Simulation summary

- Nb3Se2 (space group I4/mmm), +3% equibiaxial strain in (001): LDA density of states within about 0.2 eV of the Fermi level 0.516 states/eV per atom
- Ga2TaBiO8 (space group Cmmm), at p = 6 GPa: r²SCAN lattice constant a 6.448 Å, lattice constant b 6.557 Å, lattice constant c 6.269 Å, density 8.237 g/cm³, mean distance to the nearest neighbour 1.971 Å, mean distance from the Bi site to its 6 nearest neighbours 2.091 Å
- AuIn (space group P2_1/m): MACE-MPA-0 (machine-learned potential) energy of formation -0.22 eV per atom [expt.: AuIn (phase not stated): formation enthalpy -10.8 kcal/mol, or -0.234 eV/atom (298.15 K)]
- Mg2Ta2O7 (space group C2/m): PET-MAD-S 1.6 (machine-learned potential) volume 13.6 Å³ per atom
- Fr2P3 (space group Fmmm): HSE06 computed smallest direct gap 1.374 eV
- Mn6GaGe (space group P4/mmm): r²SCAN (remark: not the ground state; doubtful: it relaxed to a cell whose proportions differ from the given one's by over 8%) net moment 2.46 μB per atom
- BaGeBr6 (space group Fm-3m): r²SCAN mean electron mass 0.47 electron masses
- Mg4PdRh (space group Cmmm): PET-OMat-S (machine-learned potential) lowest optical phonon at the zone centre (negative if imaginary) 108.2 cm⁻¹
- As4Se2S3 (space group C2/c): rev-vdW-DF2 (remark: doubtful) hole mass (harmonic mean over directions) 0.380 m_e
- BeZn2SSe2 (space group Imm2): GGA-PBEsol hole mass (harmonic mean over directions) 0.328 m_e, shear modulus (Hill average) 36.06 GPa, Young's modulus (Hill average) 93.15 GPa, Poisson's ratio (Hill average) 0.291, longitudinal speed of sound in a polycrystal 5.110 km/s
- Hf2V3Mo2 (space group R-3m): MACE-MPA-0 (machine-learned potential) volume 16.4 Å³ per atom
- La2IrGe (space group P2_1/m): r2SCAN-L density of states within about 0.2 eV of the Fermi level 0.873 states/eV per atom